r2SCAN+rVV10 gives the reaction P=O + HF → P(F)-OH of one molecule with one P=O bond in borophosphosilicate glass with three B and two P to 14 Si (modelled as Si28B6P4O75) (at one 1.45 Å bond picked as typical, with the attacked P bonded to O at 1.45, O at 1.54, O at 1.57 and O at 1.60 Å, and the double bond's O to 1 P) (remark: the glass is a bond-switching model; the highest of 2 saddles) a calculated gap of the cell at Γ (at the transition state) of 5.82 eV.

r2SCAN+rVV10 predicts that In/1H-MoSe₂ free-standing monolayer with a four-Se vacancy cluster made of two adjacent empty columns (one In atom) (remark: this method missed its lab check) has a binding energy (at its deepest site, against the free atom, positive if bound) of 2.74 eV, an energy relative to the free atom (at the transition state for passing through) of -2.13 eV, an energy relative to bulk In (at its deepest site) of -0.10 eV, an energy relative to bulk In (at the transition state for passing through) of 0.52 eV, an energy relative to an adatom on the pristine sheet (at its deepest site) of -1.53 eV and an energy relative to an adatom on the pristine sheet (at the transition state for passing through) of -0.92 eV.